Computed values

* MoPt2, (001) film, about 12 Å thick, with Ni for the outermost Pt: GGA-PBE density of states within about 0.2 eV of the Fermi energy 1.036 states/eV per atom
* Mn (1 1 0) (Fm-3m), 13.5-Å-thick slab: r²SCAN (remark: doubtful) density of states within about 0.2 eV of the Fermi energy 1.317 states/eV per atom
* Ru3Co4 (C2/m): LDA density of states within about 0.2 eV of the Fermi energy 1.331 states/eV per atom
* Zr2AlC MAX phase (P6_3/mmc): GGA-PBE density of states within about 0.2 eV of the Fermi energy 0.332 states/eV per atom
* HfZrTiSe6 (R3): LDA (remark: doubtful) density of states within about 0.2 eV of the Fermi energy 0.194 states/eV per atom
* TiMoN2 (11-20) (P-6m2), 4.3-Å-thick slab: GGA-PBEsol density of states within about 0.2 eV of the Fermi energy 0.692 states/eV per atom
* TaSnSe4 (P2/m): rev-vdW-DF2 density of states within about 0.2 eV of the Fermi energy 0.444 states/eV per atom
* ordered NiGe0.5Si0.5 (1 0 0) (Pmn2_1), 6.8-Å-thick slab: GGA-PBEsol density of states within about 0.2 eV of the Fermi energy 0.453 states/eV per atom
* TiSi, (010) film, about 8 Å thick, with Zr for the outermost Ti: GGA-PBE density of states within about 0.2 eV of the Fermi energy 0.732 states/eV per atom
* L12 AlCu3 (Pm-3m): GGA-PBEsol density of states within about 0.2 eV of the Fermi energy 0.303 states/eV per atom, average Fermi velocity 10.51 10⁵ m/s
* LaCuAl3 (1 0 0) (I4mm), 10.6-Å-thick slab: GGA-PBEsol density of states within about 0.2 eV of the Fermi energy 0.512 states/eV per atom
* Mo2N (10-11) (R-3m), 9.8-Å-thick slab: LDA density of states within about 0.2 eV of the Fermi energy 0.651 states/eV per atom
* RhGe (Pnma), (100) surface, 11.3 Å film: AM05 density of states within about 0.2 eV of the Fermi energy 0.573 states/eV per atom
* Zr2SiGe (Pmn21), (100) surface, 11.5 Å film: GGA-PBEsol density of states within about 0.2 eV of the Fermi energy 0.448 states/eV per atom
* PtSeTe (P3m1): GGA-PBE density of states within about 0.2 eV of the Fermi energy 0.321 states/eV per atom
* HfTaN2 (11-20) (P-6m2), 7.5-Å-thick slab: GGA-PBE density of states within about 0.2 eV of the Fermi energy 0.522 states/eV per atom
* TiSe, (100) film, about 10 Å thick, with B for the outermost Se: GGA-PBEsol density of states within about 0.2 eV of the Fermi energy 0.730 states/eV per atom, spin polarisation of the electronic states near the Fermi level -15.07 %, highest spin magnetic moment among all atomic sites 0.228 μ_B
* C11b NbSi2 (0 0 1), 4.1-Å-thick slab: GGA-PBEsol density of states within about 0.2 eV of the Fermi energy 0.766 states/eV per atom
* TiWNi4 (1 0 0) (C2/m), 15.4-Å-thick slab: revPBE density of states within about 0.2 eV of the Fermi energy 0.831 states/eV per atom
* BaPtSi3 (1 0 0) (I4mm), 6.6-Å-thick slab: GGA-PBE density of states within about 0.2 eV of the Fermi energy 0.491 states/eV per atom
* WPI (P6_3mc), atomically thin sheet, 3 monolayers: r2SCAN+rVV10 density of states within about 0.2 eV of the Fermi energy 0.378 states/eV per atom
* Heusler ZrCu2Al (Fm-3m), (110) surface, 6.6 Å film: LDA density of states within about 0.2 eV of the Fermi energy 0.616 states/eV per atom
* ordered Ta0.5Nb1.5Mo (11-20) (P-3m1), 9.1-Å-thick slab: LDA (remark: doubtful) density of states within about 0.2 eV of the Fermi energy 0.988 states/eV per atom
* hcp Tc (0001) (P6_3/mmc), 4.4-Å-thick slab: PW91 density of states within about 0.2 eV of the Fermi energy 1.133 states/eV per atom